We ran DFT (r2SCAN) on a (021) slab of Mo2Hf3Si4 (P2_12_12_1, orthorhombic) and found that its surface energy per unit area is 2.03 J/m^2.
We ran r2SCAN+rVV10 on a (20-21) slab of RuRh6Te8 (P-3m1, trigonal) and found that its surface energy per unit area is 0.82 J/m^2.
We ran DFT (r2SCAN) on a (10-11) slab of Al3ErGe3 (R-3, rhombohedral) and found that its surface energy per unit area is 0.86 J/m^2.
When a (210) slab of OsRu3Zr2Si2 (Pn-3m, cubic) is calculated with DFT (r2SCAN) (remark: may be polar), the surface energy per unit area is 2.53 J/m^2.
When a (21-30) slab of Mo2Nb3Ge3C (P6_3/mcm, hexagonal) is calculated with DFT (r2SCAN), the surface energy per unit area is 2.03 J/m^2.
We ran r2SCAN+rVV10 on a (001) slab of WY2Ca4O8F4 (P-1, triclinic) and found that its surface energy per unit area is 0.84 J/m^2.
We ran DFT (r2SCAN) on a (010) slab of NbLi3Se4 (Pna2_1, orthorhombic) and found that its surface energy per unit area is 0.25 J/m^2.
We ran r2SCAN+rVV10 on the (101) surface of KAg2SbS4 (I-42m) and found that its surface energy per unit area is 0.34 J/m^2.
When the (10-10) surface of D019 YAl3 (P63/mmc) is calculated with DFT (r2SCAN), the surface energy per unit area is 1.14 J/m^2.
When the (112) surface of TiTaAl2 (I4/mmm) is calculated with DFT-PBEsol, the surface energy per unit area is 2.03 J/m^2.
When a (210) slab of sodium bromide (F-43m, cubic) is calculated with r2SCAN+rVV10, the surface energy per unit area is 0.28 J/m^2. In experiments on NaBr (Fm-3m), the surface energy is 0.178 J/m² ((001) face, extrapolated to 0 K, cleavage or contact angle).
When the (0001) surface of CsPa2P3 (P-3m1) is calculated with DFT (r2SCAN), the surface energy per unit area is 0.41 J/m^2.
When a (100) slab of RuSc3C4 (Immm, orthorhombic) is calculated with DFT-PBEsol, the surface energy per unit area is 2.30 J/m^2.
When a (101) slab of C11b niobium disilicide is calculated with DFT (r2SCAN), the surface energy per unit area is 2.02 J/m^2.
We ran DFT-PBEsol on a (11-21) slab of Mg32TeSe25S6 (P-6m2, hexagonal) and found that its surface energy per unit area is 0.61 J/m^2.
We ran DFT-PBEsol on a (001) slab of Al4CoSr (Pmma, orthorhombic) (NM calculation) and found that its surface energy per unit area is 0.96 J/m^2.
When a (011) slab of BeBCN3 (C222_1, orthorhombic) is calculated with DFT (r2SCAN), the surface energy per unit area is 2.18 J/m^2.
We ran DFT (r2SCAN) on a (20-25) slab of Ni2Mg2Li3 (R-3m, rhombohedral) (NM calculation) (remark: perhaps lowered by a distortion) and found that its surface energy per unit area is 0.82 J/m^2.
We ran DFT (r2SCAN) on a (110) slab of AlGaAc2O6 (Fm-3m, cubic) (remark: may be polar) and found that its surface energy per unit area is 3.66 J/m^2.
We ran DFT (r2SCAN) on a (10-10) slab of Co3YGeB (P6/mmm, hexagonal) and found that its surface energy per unit area is 2.25 J/m^2.
We ran r2SCAN+rVV10 on a (01-15) slab of IrAsSe (R-3, rhombohedral) (remark: may be polar) and found that its surface energy per unit area is 1.81 J/m^2.
When a (001) slab of Ga4Co5Sb2 (C2/m, monoclinic) is calculated with DFT (r2SCAN), the surface energy per unit area is 0.14 J/m^2.
When a (010) slab of AuBiO2 (C2/c, monoclinic) is calculated with DFT (r2SCAN), the surface energy per unit area is 0.07 J/m^2.
We ran r2SCAN+rVV10 on the (001) surface of SnTa2SeS4 (P-1) and found that its surface energy per unit area is 0.20 J/m^2.